{"compound": "V₂PdH₂", "space_group": "I4/mmm", "system": "element: H", "method": "r2SCAN", "energy above rivals once emptied of H [meV per atom]": 37}
{"compound": "ScIrH", "space_group": "P4/mmm", "system": "element: H", "method": "r2SCAN", "energy above rivals once emptied of H [meV per atom]": -122}
{"compound": "MgRh₃H", "space_group": "Pm3̄m", "system": "element: H", "method": "r2SCAN", "energy above rivals once emptied of H [meV per atom]": 71}
{"compound": "La2Al3SiH2", "space_group": "P1", "system": "element: H", "method": "r2SCAN", "energy above rivals once emptied of H [meV per atom]": 5}